First-principles data

Formula & Symmetry & Method & Net moment [μB/atom] \\
\hline
Eu$_{3}$Ni$_{4}$Al$_{4}$ & I$\bar{4}$3m & PBE+U & 1.94 \\